Calculated properties

At the GGA-PBEsol level, YAgCuSn (F-43m) shows a computed band-gap energy of 0.0 eV. According to PBE0, BaPdS2 (Cmcm) (-3% biaxial strain in the (001) plane) has a computed band-gap energy of 2.4 eV. At the sX-LDA level, Ca3GeSe4 (P4/mmm) (same cell size and shape as Ca3SnSe4) shows a computed band-gap energy of 1.3 eV. According to GGA-PBEsol, Nb2V3Ru3 (Cmmm) has a computed band-gap energy of 0.0 eV. According to HSE, Sr4Te3 (R-3m) has a computed band-gap energy of 0.0 eV. At the GGA-PBEsol level, RbAuSe (Cmcm) shows a computed band-gap energy of 1.7 eV. According to HSE, SmSb2O4Cl (P4/mmm) has a computed band-gap energy of 0.0 eV. At the HSEsol level, PbCdSnTe3 (P3m1) (+3.6% biaxial strain in (0001), no Poisson relaxation) shows a computed band-gap energy of 0.7 eV. According to r2SCAN+rVV10, RhCu7 (Fm-3m) ((001) in-plane biaxial strain of -1%) has a computed band-gap energy of 0.0 eV. According to GGA-PBEsol, Pb4CdS3Se2 (I4/mmm) (uniaxial strain ∥ [001]: +2.4%) (remark: doubtful: the gap is so narrow that the bands may be crossed or inverted) has a computed band-gap energy of 0.1 eV. According to AM05, FeB-type manganese monoboride has a computed band-gap energy of 0.0 eV. Experiment gives MnB (Pnma) a band gap of 0 eV (a metal, no gap). At the HISS level, Ni3Ag (Pmm2) (remark: doubtful: the cell isn't fully relaxed) shows a computed band-gap energy of 0.0 eV.